Within r2SCAN, zinc blende cadmium selenide in F-43m is found to have a lattice parameter a of 6.138 Å, a mass density of 5.496 g/cc, an average nearest-neighbor distance of 2.658 Å and an average distance from Cd to its 4 nearest neighbors of 2.658 Å. Experiment gives it a = 6.05 Å (sphalerite, 298 K) and a density of 5.66 g/cm³ (zinc blende).

ordered Sn0.125Ge0.125Si0.75 in Pmm2 (P = 2 GPa) was studied in PET-OMAD-S (machine-learned potential), where its wavenumber of the lowest-lying optical phonon at the Brillouin zone centre (negative if imaginary) equals 58.89 cm⁻¹.

MgNiPd2 in P4/mmm was studied in HSE06 (remark: without LO-TO splitting), where its highest-frequency Γ mode without LO–TO splitting equals 291 cm⁻¹.

W2TiAl in P42/mmc was studied in HSE06, where its calculated band gap Eg equals 0.00 eV.

Within HSE06, Li2TlPO4 in I-42m (ε_[100] = -0.5%, uniaxial) is found to have a wavenumber of the lowest-lying optical phonon at the Brillouin zone centre (negative if imaginary) of 39.06 cm⁻¹.

HgBeZnTe3 in P3m1 was studied in TASK, where its direction-averaged hole mass mh (harmonic mean) equals 0.295 m0.

Within PBEsol, HgPbSn2Te4 in P2/m is found to have a formation energy per atom of -0.24 eV per atom.

YSc2In3S6 in C2/m was studied in Hartree-Fock, where its calculated Eg^dir equals 6.654 eV.

Within PBEsol, TaVNi6 in Cmmm is found to have a mean atomic volume of 11.4 Å^3/atom.

RhB in P63/mmc was studied in sX-LDA, where its density of electronic states g(E) within roughly 0.2 eV on either side of the Fermi level equals 0.103 states/eV per atom.

BaMgAs2 in P-6m2 was studied in PBEsol, where its mean atomic volume equals 27.4 Å^3/atom.

CaIrRuSn2 in I-4m2 was studied in r2SCAN (remark: without LO-TO splitting), where its highest-frequency Γ mode without LO–TO splitting equals 241 cm⁻¹.